Crystal  System  Functional  Remark  ν̃_harm [cm^-1]
(101)-oriented alpha-cristobalite SiO2 with 4.9 Q3 Si-OH surface sites per nm²  band of the bend of OH bonded to Si (mixed with the motion of the slab's own bonds; one mode per cell) at the reacting site before the step O-HfCl3* + H → O-HfCl2* + HCl (earlier: HfCl4 binds at O-H and loses Cl as HCl), 1.6 nm² cell  r2SCAN+rVV10  such values missed their lab check in r2SCAN+rVV10; less sure, as it couples to atoms that were held  859